cubic HgTh3C (Pm-3m, no. 221); r²SCAN; CIE L*: 83; redness (a*): -3; CIELAB b* (+ yellow, − blue): 3; metric chroma C*_ab: 4
tetragonal Y5Se4S (I4/mmm, no. 139); r²SCAN; CIE L*: 82; redness (a*): -1; CIELAB b* (+ yellow, − blue): 40; metric chroma C*_ab: 40